PET-OMat-S (machine-learned potential) gives TaRu<sub>3</sub>Ge<sub>2</sub> (P4/mmm) (-0.8% uniaxial strain parallel to [001]) a lowest zone-center optical phonon frequency (negative if imaginary) of 58.15 cm^-1.

HSE gives V2Pd (P4/nmm) (at 4 GPa) (remark: doubtful: the k-mesh, or the interpolation on it, may be too coarse) a lowest zone-center optical phonon frequency (negative if imaginary) of 79.55 cm^-1.